Q: What does vdW-DF3-opt1 give for monoclinic Cd1 Hg3 S1 Se2 Te1 (#8)?
A: The energy of mixing from CdHg3Se3Te and CdHg3S3Te in the R3m structure is 1.810 meV/atom.